Calculated properties

We ran HSEsol on mercury at the bismuth position (site 2 of 2) in CaBi₂HfO₆ [R3, #146] (site fraction 1/6) and found that its computed widest band gap in the vicinity of the Fermi level is 1.547 eV, its computed E_LUMO − E_HOMO is 0.833 eV, its total spin moment per cell is 1 μ_B and its largest atomic spin magnetic moment is 0.186 μ_B.